Calculated properties

Compound; Theory; Remark; ΔEr (each adsorbed species calculated separately) [eV]
elementary step CH3CC* + * → CH3C* + C* on Ru(0001); RPBE//rev-vdW-DF2; not checked against measurements; -0.28
the reaction NO* → N* + O* on Mo(111); r2SCAN+rVV10//rev-vdW-DF2; not checked against measurements; -2.89